crystal & space group & case & functional & remark & result \\
\hline
gaseous V(OMe)4 & - & name: tetramethoxovanadium & binary-encounter-Bethe (BEB) theory on G0W0 levels//ωB97X-D3(BJ) & not checked against measurements & 70 eV total electron ionisation (EI) cross-section 23.3 Å²; 100 eV total electron ionisation (EI) cross-section 23.3 Å²; 200 eV total electron ionisation (EI) cross-section 19.3 Å²; 500 eV total electron ionisation (EI) cross-section 11.8 Å²; 1000 eV total electron ionisation (EI) cross-section 7.25 Å² \\
β-Si$_3$N$_4$(0001) with NH$_2$ and NH coverages of 6.0 and 6.0 nm⁻² & - & etch step (*N)2(*NH)Si(CH3) + HCl(g) → (*N)2(*NH)SiCl + CH4(g) (HCl replacing CH3), 1.50 nm² cell & transition-state theory on rev-vdW-DF2//r²SCAN+rVV10 & r2SCAN+rVV10 missed its lab check on barriers; a higher saddle may lie on the way; a proton is already shared or passed in the adsorbed state; the saddle may be that of another motion & log10 of the rate constant in s⁻¹ for reaction from the adsorbed state at 25 °C -17.7; log10 of the rate constant in s⁻¹ for reaction from the adsorbed state at 250 °C -3.9; log10 of the rate constant in s⁻¹ for reaction from the adsorbed state at 600 °C 3.4 \\
CF$_3$C(O)CHC(CF)O adsorbed on Al/Cu-terminated η2-CuAl(001) (axes b < c < a) & - & - & r²SCAN+rVV10//rev-vdW-DF2 & the same calculation in rev-vdW-DF2 missed its lab check & formation energy referenced to gas-phase H$_2$O, CH$_4$, HF and H$_2$ 7.70 eV \\
beta-gallia & - & $\mathrm{C_{O}}$-$\mathrm{Ge_{Ga}}$ pair, charge 0, spin 1/2, on the Ga site with 4 O at a mean 1.84 Å and the O site with 3 Ga at a mean 1.87 Å, about C1 symmetry, nucleus: O with 3 Ga at 1.85 to 1.94 Å, 2.75 Å from the atom with the most spin & hybrid DFT (HSE06) & - & ¹⁷O isotropic hyperfine coupling constant -28.7 MHz; uniaxial hyperfine constant b of the oxygen-17 nucleus (A∥ = a + 2b) -7.54 MHz; ¹⁷O NQCC 6.41 MHz; asymmetry of the EFG tensor 0.09; Voronoi spin population of the atom 0.050 electrons; integrated s spin density inside the atomic PAW sphere 0.003 electrons \\
ligand-dissociation step Mo(cyclo[C(CHCH$_3$)CHCHCHCH])* ⟶ Mo* + cyclo[C(CHCH$_3$)CHCHCHCH]* at the Mo(110) surface & - & - & harmonic transition-state theory on RPBE//rev-vdW-DF2 & an adsorbate's ring lies on the surface, and has nearly left its metal & log10 k$_{fwd}$ (s⁻¹) at 200 °C 11.8; log10 k$_{fwd}$ (s⁻¹) at 300 °C 12.1; log10 k$_{fwd}$ (s⁻¹) at 400 °C 12.2 \\
titanium disilicide (TiSi$_2$) & Cmcm, no. 63 & $\mathrm{S_{i}}$ defect, most stable site, S next to 3 Si and 2 Ti & DFT (r2SCAN) & - & S Bader charge -1.82 e; Bader atomic volume of sulfur 16.9 Å3 \\
unsupported (001) nanosheet comprising 6 cationic layers of orthorhombic Pca21-ZrO$_2$ & - & polar axis c, 1×2 cell, with 2 × (OH⁻ added on the positive face and H⁺ added on the negative face), doped with 1 Si for Zr per 53 Å² cell, dopants in the middle layers & r²SCAN+rVV10 & not checked against measurements & dopant-induced mean bond-vector change of cation layer 1 (layers counted from the polarization's positive face) 0.05 Å; dopant-induced mean bond-vector change of cation layer 2 (layers counted from the polarization's positive face) 0.07 Å; dopant-induced mean bond-vector change of cation layer 3 (layers counted from the polarization's positive face) 0.24 Å; dopant-induced mean bond-vector change of cation layer 4 (layers counted from the polarization's positive face) 0.35 Å; dopant-induced mean bond-vector change of cation layer 5 (layers counted from the polarization's positive face) 0.15 Å; dopant-induced mean bond-vector change of cation layer 6 (layers counted from the polarization's positive face) 0.10 Å \\
(101)-oriented alpha-cristobalite SiO$_2$ with a silanol number of 4.9 OH/nm2 (all single silanols) & - & reaction O-SiH3* + glycol → O-SiH2(OCH2CH2OH)* + H2 (co-reactant's ligand exchange; following O-H* + SiH3(NiPr2) → O-SiH3* + HNiPr2; the grafted Si is bonded to one O of the surface), 1.63 nm² cell & RPBE//r²SCAN+rVV10 & r2SCAN+rVV10 missed its lab check on barriers; a higher saddle may lie on the way & E(TS) − E(adsorbed reactants) 1.50 eV; E$_{TS}$ relative to the separated reactants 1.27 eV; reverse activation barrier E$_a$,r with respect to the adsorbed products 2.18 eV \\
amorphous gallium zinc oxide with an atomic Ga:Zn ratio of 5:1 & - & Ga atom (bonded to 4 O; 2.77 Å from the defect) at an O vacancy holding one H (charge +1; as H on metal; the missing O was bonded to 3 Ga; nearest metals Ga at 1.8 Å, Ga at 1.8 Å, Ga at 2.0 Å, Zn at 2.9 Å and Ga at 3.0 Å) & LAK on r²SCAN geometries & such values missed their lab check; a learned potential made the glass & ⁷¹Ga quadrupolar coupling constant C_Q -9.0 MHz \\
zircon-type hafnium orthosilicate & - & $\mathrm{P_{Si}}$-$\mathrm{H_{i}}$ pair, charge -1, spin 1/2, about C1 symmetry, nucleus: O with 1 P at 1.73 Å and 2 Hf at 2.09 to 2.12 Å, 1.73 Å from the atom with the most spin & hybrid DFT (HSE06) & this charge is never the stable one; the sign means little, as η is near 1 & ¹⁷O NQCC -3.68 MHz; asymmetry of the EFG tensor 0.93 \\
bare (10$\bar{1}$0) face of GaN & - & surface Ga atom (bonded to 3 N, and to Pt of the adsorbate; level with the adsorbate-free surface's top heavy atom) beside reacted Pt(MeCp)Me3 (split into C8H13Pt (on Ga and N) and CH3 (on Ga)), coverage 1.01 per nm² & r²SCAN ΔSCF on r²SCAN+rVV10 geometries & its lab check passed, but had no case like this; other products may be lower & ΔE$_B$(Ga 2p3/2) relative to the substrate line -0.03 eV; initial-state Ga 2p3/2 chemical shift referenced to the substrate signal 0.07 eV; final-state relaxation term in BE(Ga 2p3/2) − BE(substrate Ga 2p3/2) -0.10 eV \\
SiH3(NiPr2) adsorbed on bare bixbyite In2O3(111) & - & coverage 0.56 per nm², intact & HSE06-D3//r²SCAN+rVV10 & not checked against measurements; at best metastable, as a reacted form is lower in r2SCAN+rVV10 & adsorption energy E$_{ads}$ (negative = exothermic) -1.38 eV \\
HCOOH(ad) → COOH(ad) + H(ad) on EtCp/Ir(211) (EtCp precoverage 1.6 × 10¹⁴ cm⁻²) & - & 1.82 nm² cell & harmonic transition-state theory on rev-vdW-DF2 & this method missed its lab check on clean surfaces' barriers; any barrier to entering the layer is left out & log10 γ (reaction probability per gas-phase collision with the surface, no blocking by the layer, 300 °C) 0.0 \\
alpha-aluminium oxide & R$\bar{3}$c, no. 167 & $\mathrm{Al_{i}}$ defect, net spin 1 μB at charge 0 and 0 μB at charge -1, in a metastable form at charge -1 & DFT (r2SCAN) & such values missed their lab check & Franck–Condon relaxation energy in charge state 0 after a vertical transition from charge state -1 1.46 eV; Huang–Rhys factor in charge state 0, starting from the geometry of charge state -1 28; effective phonon energy at charge 0, 0/-1 configuration coordinate 43 meV; effective phonon energy at charge -1, 0/-1 configuration coordinate 46 meV \\
V_O–NH complex near the a-SiO$_2$/monolayer MoS$_2$ interface & - & 1.8 Å into the amorphous SiO2 from interface 1 & HISS & one site in one model; shallow levels aren't counted & energetically favoured defect charge q throughout the energy gap of single-layer MoS$_2$ 0.00 e \\
molybdenum phosphide (MoP) & P$\bar{6}$m2, no. 187 & zirconium impurity atoms dissolved, rich limits set by the pure elements or spontaneous vacancies, ignoring other compounds & optB86b-vdW on r²SCAN geometries & the same calculation in r2SCAN missed its lab check; this route is in doubt & equilibrium E$_a$ for Mo-vacancy-assisted diffusion from the ground-state site, Mo-rich 6.18 eV; equilibrium activation energy Q for diffusion via Mo vacancies in the P-rich limit, measured from its lowest-energy site 4.81 eV \\
SiBr$_2$I$_2$* dissociation to SiBr$_2$I* + I* over Si-terminated TiSi(210) (lattice constants b < c < a) & - & - & harmonic transition-state theory on RPBE//rev-vdW-DF2 & it probably has a faster way to split; no saddle, as the path falls straight to the products; further bonds break past the saddle & log10 k$_b$ (s⁻¹ per site, unit coverages) at 300 °C 4.4; log10 of the reactive sticking coefficient at 300 °C -0.7 \\
dititanium nitride (Ti$_2$N) & P4$_2$/mnm, no. 136 & gallium impurity atoms dissolved, rich limits set by the pure elements or spontaneous vacancies, ignoring other compounds & DFT (r2SCAN) & this method missed its lab check; this route is in doubt & equilibrium E$_a$ for Ti-vacancy-assisted diffusion from the ground-state site, Ti-rich 6.62 eV; equilibrium activation energy Q for diffusion via Ti vacancies in the N-rich limit, measured from its lowest-energy site 3.56 eV \\
amorphous indium gallium zinc oxide with an atomic ratio of In:Ga:Zn = 3:1:1 & - & O atom (bonded to 1 In and 3 Zn; 3.70 Å from the defect) at interstitial H (charge +1; as a hydroxyl; nearest metals Zn at 2.4 Å, Zn at 2.4 Å, In at 2.7 Å, In at 2.9 Å and Ga at 3.0 Å) & DFT (r2SCAN) & such values missed their lab check; a learned potential made the glass & C_Q (e²qQ/h) of ¹⁷O -1.49 MHz; asymmetry η$_Q$ of the quadrupole coupling tensor 0.80 \\
bilayer of H-WSTe (S-W-Te from the bottom) sliding from AbA BaB to AbA CbC stacking & - & sites lettered from the bottom, anions in capitals & optB86b-vdW & not checked against measurements & unit-cell parameter frozen at the single-layer value 3.343 Å \\
Cl-terminated Si$_{0.5}$Ge$_{0.5}$(100)-(2×1) surface with one Cl per dimer atom & - & etch step (*Si)2SiCl2 + Cl(g) → (*Si)SiCl3 + *Si• (Cl• breaking the Si-Si back bond; once the site has reacted with 1 Cl2), at a site where one Si atom starts bonded to Cl at 2.04, Cl at 2.06, Si at 2.33, Si at 2.34 Å, 1.22 nm² cell & HSE06-D3(BJ)//r²SCAN+rVV10 & not checked against measurements; includes the strain of a crowded layer; one random arrangement of the alloy; without the halogen atom's spin-orbit coupling & adsorption energy before reaction (negative if bound) -0.31 eV \\
shorted MIM capacitor with Ni(001) electrodes and a tetragonal (P42/nmc) ZrO$_2$(100) dielectric & - & 8 cation planes thick, clamped to the polar phase's lattice, pseudocubic indices, fourfold axis in the plane along the polar phase's long axis, fcc Ni strained to fit the film, abrupt single-domain model & LDA on r²SCAN+rVV10 geometries & the same calculation in HSE06 missed its lab check & Schottky barrier for electrons, averaged over the two electrodes 0.85 eV; (Φ$_p$,top + Φ$_p$,bottom)/2 3.16 eV \\
BaTiO$_3$-based perovskite alloy with 2 Sr on the Ba sublattice and 2 Zr on the Ti sublattice per 8 formula units & - & one quasi-random cell, stress-free, space group Cm & r²SCAN+rVV10 & not checked against measurements & computed bandgap energy 2.84 eV \\
4H-SiC & P63mc & Ag on Si's site, 4H polytype, charge +1, spin 1, on the hexagonal site of Si, about C1 symmetry, nucleus: C with 3 Si at 1.85 to 1.89 Å and 1 Ag at 2.12 Å, 3.51 Å from the atom with the most spin & r²SCAN on HSE06 geometries & in a test radical the isotropic part was over 25% off the all-electron value & carbon-13 contact hyperfine coupling 21.5 MHz; axial component b of the carbon-13 hyperfine tensor (A∥ = a + 2b) 12.4 MHz \\
O interstitial near the o-Hf$_{0.5}$Zr$_{0.5}$O$_2$(100)/a-Al$_2$O$_3$ interface & - & 4.4 Å into the amorphous Al2O3 from interface 1, bonded to 3 Al at charge 0, bonded to 3 Al at charge -2 & hybrid DFT (HSE06) & one site in one model; shallow levels aren't counted; the defect moves or rebonds away from this site; its depth differs with its charge & lowest-energy charge state with the Fermi level at the valence-band maximum of orthorhombic Hf$_{0.5}$Zr$_{0.5}$O$_2$ 0.00 e; favored charge state at E$_F$ = E$_C$ of orthorhombic Hf$_{0.5}$Zr$_{0.5}$O$_2$ -2 e \\
Tl-doped GaAs (F-43m, 6.9×10²⁰ cm⁻³, 3.12% of Ga sites substituted) & - & periodic array of neutral dopants, at the undoped r2SCAN lattice & DFT (r2SCAN) & - & mean linear eigenstrain of the cell 0.313 %; (Δa/a)/N$_{dopant}$ 4.57 Å3 \\
amorphous indium gallium zinc oxide with an atomic ratio of In:Ga:Zn = 2:1:1 & - & O atom (of those within 4 Å) whose 1s level changes most at an O vacancy (charge +2) & r²SCAN ΔSCF & not checked against measurements; a learned potential made the glass; some sites aren't minima in HSE06; some sites include a lasting rearrangement of the glass & dispersion (1 s.d.) of oxygen 1s core-level shifts among 34 sites 0.39 eV \\
gas-phase proton-transfer reaction SiBr$_2$(OH)$_2$ + H$_2$O → SiBr(OH)$_3$ + HBr & - & - & ωB97M-V//ωB97X-D3(BJ) & - & ratio of the Eckart tunneling-corrected to the uncorrected rate constant for the highest TS at 100 °C 1; ratio of the Eckart tunneling-corrected to the uncorrected rate constant for the highest TS at 200 °C 1; ratio of the Eckart tunneling-corrected to the uncorrected rate constant for the highest TS at 300 °C 1; ratio of the Eckart tunneling-corrected to the uncorrected rate constant for the highest TS at 400 °C 1 \\
W on Ga's site with added H near the interface of amorphous Al2O3 on β-Ga2O3(-201) & - & 7.0 Å into the β-Ga2O3 from interface 1 & hybrid DFT (HSE06) & one site in one model; the passivant doesn't stay bonded at the defect; its depth differs with its charge; not checked against measurements & binding energy of H relative to a free H atom (positive if bound), charge state +2 before and after binding 1.94 eV; binding energy of H relative to a free H atom (positive if bound), charge state +1 before and after binding 1.35 eV; binding energy (positive if bound) relative to a free H atom (Fermi level at the VBM of β-Ga2O3) 4.30 eV; binding energy (positive if bound) relative to a free H atom (Fermi level at the CBM of β-Ga2O3) 1.20 eV \\
polar orthorhombic (Pca21) HfO2 with Gd on 6.25% of the cation sites and compensating vacancies on 1.56% of the O sites & - & (111) film at 0% biaxial strain, one quasi-random Hf30Gd2O63 cell, lowest unconstrained path found for polarization reversal in 32 formula units & DFT (LDA) & not checked against measurements & polarization reversal barrier 42.8 meV per formula unit \\
bare buckled-dimer Si(100)-p(2×2) surface & - & band of the Hf-Cl stretch of Cl bonded to Hf (the higher in wavenumber of 2 such; one mode per cell) at the reacting site before the step HfCl3* → HfCl2* + Cl* (earlier: HfCl4 dissociates at its bond to Cl), 1.2 nm² cell & rev-vdW-DF2 & - & average bond length for the stretching mode 2.306 Å \\
step TiF$_4$* + Al* → TiF$_3$* + AlF* on Al-terminated Al$_3$Ti(110) at a pre-existing Al coverage of 17.1 per nm² & - & 1.4 nm² cell & RPBE//rev-vdW-DF2 & the surface itself rearranges; the layer rearranges into a higher form than its reference, and a lower one may exist; a structure isn't fully relaxed; the barrier may be too low, as DFT didn't follow the whole path; DFT didn't follow the whole path; the top lies below the separated reactants or products & E$_{act}$ vs. separately adsorbed reactants -0.15 eV \\